rev-vdW-DF2 gives C$_{12}$H$_{6}$N$_{2}$O$_{2}$S$_{2}$ in No. 14 (at 2 GPa) (remark: doubtful) a hole effective mass m$_{h}$* harmonically averaged over directions of 5.712 m0.